Calculated properties

Compound	Space group	Method	Result
tetragonal CuF4Pb	I4/mcm	DFT-r2SCAN	electron mass (in the ab plane) 6.9 m_e; electron mass (along c) 3.3 m_e
Ca4CdF10	R-3m	DFT-r2SCAN	electron mass (in the ab plane) 0.62 m_e
monoclinic AsAtMnO2	P21/m	DFT-r2SCAN	electron mass (at 4° from c) 2.8 m_e; electron mass (along b) 3.3 m_e; electron mass (at 4° from the normal to the bc plane) 17 m_e
tetragonal Ra3S5Ti	I4/mcm	r2SCAN+rVV10	electron mass (in the ab plane) 1.9 m_e; electron mass (along c) 5.4 m_e
orthorhombic Gd5La3O12	I212121	DFT-r2SCAN	electron mass (along a) 0.70 m_e; electron mass (along c) 0.70 m_e; electron mass (along b) 0.72 m_e
AgCuHgF6	P42nm	DFT-r2SCAN	electron mass (in the ab plane) 1.4 m_e; electron mass (along c) 11 m_e
Cu2ZnSnS4	I-42m	DFT-r2SCAN	electron mass (in the ab plane) 0.13 m_e; electron mass (along c) 0.14 m_e
CaDyCuTe3	P21/m	r2SCAN+rVV10	electron mass (along b) 0.24 m_e; electron mass (along a) 0.27 m_e; electron mass (normal to the ab plane) 18 m_e
orthorhombic Cs2Se2	Pbam	r2SCAN+rVV10	electron mass (along a) 1.0 m_e; electron mass (along c) 1.5 m_e; electron mass (along b) 1.8 m_e
BiScO3	C2/m	DFT-r2SCAN	electron mass (at 23° from c) 0.62 m_e; electron mass (along b) 1.1 m_e; electron mass (at 2° from [101]) 2.0 m_e
Li3AgPu2S6	C2/m	DFT-r2SCAN	electron mass (at 14° from [10−1]) 4.1 m_e; electron mass (along b) 11 m_e; electron mass (at 15° from [101]) 16 m_e
CsAuSnS3	C2/m	r2SCAN+rVV10	electron mass (along b) 0.24 m_e; electron mass (at 10° from c) 0.65 m_e; electron mass (at 10° from the normal to the bc plane) 2.2 m_e
monoclinic As2LuNaO7	C2	DFT-r2SCAN	electron mass (at 3° from [10−1]) 0.41 m_e; electron mass (at 23° from [101]) 0.51 m_e; electron mass (along b) 0.56 m_e
orthorhombic ClO2Pa	Cmcm	r2SCAN+rVV10	electron mass (along c) 8.1 m_e; electron mass (along a) 15 m_e
monoclinic Bi4O7Pd	C2/m	DFT-r2SCAN	electron mass (along b) 0.20 m_e; electron mass (along a) 0.45 m_e
rhombohedral Br8CaK3Tl3	R-3m	r2SCAN+rVV10	electron mass (in the ab plane) 0.43 m_e; electron mass (along c) 0.92 m_e
monoclinic Na2Ni2O6Te	C2/m	r2SCAN+U	electron mass (along b) 0.46 m_e; electron mass (at 2° from a) 0.47 m_e; electron mass (at 2° from the normal to the ab plane) 0.57 m_e
LiMg4Ru2H13	P63/mmc	DFT-r2SCAN	electron mass (in the ab plane) 0.77 m_e; electron mass (along c) 1.1 m_e
monoclinic Cs2Mg2Te3	C2/m	r2SCAN+rVV10	electron mass (at 9° from a) 0.24 m_e; electron mass (along b) 0.28 m_e; electron mass (at 9° from the normal to the ab plane) 0.33 m_e
rhombohedral PdO2 (palladium dioxide)	R-3m	r2SCAN+rVV10	electron mass (in the ab plane) 0.84 m_e; electron mass (along c) 0.96 m_e
orthorhombic PRhSe	Pca21	DFT-r2SCAN	electron mass (along c) 0.34 m_e; electron mass (along a) 0.44 m_e; electron mass (along b) 0.67 m_e
orthorhombic AuCuIn2S4	Fmm2	DFT-r2SCAN	electron mass (along a) 0.17 m_e; electron mass (along c) 0.25 m_e; electron mass (along b) 0.36 m_e
orthorhombic LaSF (lanthanum fluorosulfide)	Pnma	DFT-r2SCAN	electron mass (along c) 1.4 m_e; electron mass (along b) 1.8 m_e; electron mass (along a) 2.7 m_e
LiSrBrCl2	P21/m	r2SCAN+rVV10	electron mass (along b) 0.40 m_e; electron mass (normal to the ab plane) 0.42 m_e; electron mass (along a) 0.43 m_e
tetragonal O5PtSrY2	P4/mbm	DFT-r2SCAN	electron mass (in the ab plane) 2.5 m_e; electron mass (along c) 2.6 m_e
tetragonal Ba4O12Ti3Zr	I4mm	DFT-r2SCAN	electron mass (in the ab plane) 0.50 m_e; electron mass (along c) 8.3 m_e
Na3CrPu2Se6	C2/m	DFT-r2SCAN	electron mass (at 7° from a) 1.3 m_e; electron mass (along b) 3.0 m_e; electron mass (at 7° from the normal to the ab plane) 4.5 m_e
orthorhombic BrCsF2	Pnma	DFT-r2SCAN	electron mass (along b) 2.7 m_e; electron mass (along a) 2.7 m_e; electron mass (along c) 7.2 m_e
rhombohedral ordered RaSe0.5S0.5	R-3m	r2SCAN+rVV10	electron mass (in the ab plane) 0.44 m_e; electron mass (along c) 0.45 m_e
monoclinic Ce2LiNa3O6	C2/m	DFT-r2SCAN	electron mass (along a) 15 m_e; electron mass (along b) 15 m_e
monoclinic Ce2Na3ScSe6	C2/m	r2SCAN+rVV10	electron mass (at 7° from [10−1]) 1.2 m_e; electron mass (across that direction) 0.83 m_e
C15H17N5O	P-1	r2SCAN+rVV10	electron mass (at 20° from [1−10]) 3.1 m_e; electron mass (at 18° from [110]) 5.3 m_e